Simulation summary

| Formula | Symmetry | System | Method | Remark | Result |
|---|---|---|---|---|---|
| C2 Nb1 Sn1 | P-4m2 | - | PBEsol | - | frequency of the lowest Γ-point optical mode (negative values denote imaginary frequencies) 118.2 cm-1 |
| Hg1 S1 Se1 Zn1 | Pmm2 | - | LDA | - | frequency of the lowest Γ-point optical mode (negative values denote imaginary frequencies) 34.93 cm-1 |
| In1 S3 Sc1 | - | 2D sheet | MACE-MPA-0 (machine-learned potential) | - | frequency of the lowest Γ-point optical mode (negative values denote imaginary frequencies) 42.77 cm-1 |
| Ga1 In1 S2 | P-6m2 | - | SevenNet-l3i5+D3(BJ) (machine-learned potential) | - | frequency of the lowest Γ-point optical mode (negative values denote imaginary frequencies) 17.02 cm-1 |
| Ir3 O8 Ti1 | C2/m | - | SevenNet-l3i5 (machine-learned potential) | - | frequency of the lowest Γ-point optical mode (negative values denote imaginary frequencies) 110.7 cm-1 |
| zinc-blende mercuric selenide | F-43m | +2.4% biaxial strain in the (001) plane | PBEsol+D3 | doubtful: differences from other cells or methods may come from unequal k-meshes, smearings or other settings | frequency of the lowest Γ-point optical mode (negative values denote imaginary frequencies) 126.1 cm-1 |
| Cl1 N1 V1 | Cmmm | - | PBE | - | frequency of the lowest Γ-point optical mode (negative values denote imaginary frequencies) -416.6 cm-1 |
| Ca1 O12 Pb2 Sr1 Ti4 | I4/mmm | - | LDA | - | frequency of the lowest Γ-point optical mode (negative values denote imaginary frequencies) -130.5 cm-1 |
| Al3 Cu2 Pt1 | Fmm2 | - | PET-OMat-S (machine-learned potential) | - | frequency of the lowest Γ-point optical mode (negative values denote imaginary frequencies) 53.04 cm-1 |
| Hg1 Pb1 S2 | I4/mcm | - | PET-OMAD-S (machine-learned potential) | - | frequency of the lowest Γ-point optical mode (negative values denote imaginary frequencies) -51.76 cm-1 |
| lead(II) iodide | - | 2D sheet | PET-OMat-S (machine-learned potential) | - | frequency of the lowest Γ-point optical mode (negative values denote imaginary frequencies) 53.46 cm-1 |
| Al1 Ga2 In1 O6 | R3 | - | SevenNet-0 (machine-learned potential) | - | frequency of the lowest Γ-point optical mode (negative values denote imaginary frequencies) 134.9 cm-1 |
| C2 Ge1 Si1 | P3m1 | +1% biaxial strain in the (0001) plane | PBEsol | - | frequency of the lowest Γ-point optical mode (negative values denote imaginary frequencies) 132.5 cm-1; mean electronic dielectric constant ε_∞ 7.641 |
| La2AuAgAl6 | P4mm | - | PET-OMAD-S (machine-learned potential) | - | frequency of the lowest Γ-point optical mode (negative values denote imaginary frequencies) 60.10 cm-1 |
| In5ScN6 | R3 | - | SevenNet-l3i5 (machine-learned potential) | - | frequency of the lowest Γ-point optical mode (negative values denote imaginary frequencies) 84.46 cm-1 |
| ruthenium monosilicide | P213 | on the lattice of CoSi | PBEsol | - | frequency of the lowest Γ-point optical mode (negative values denote imaginary frequencies) 210.5 cm-1 |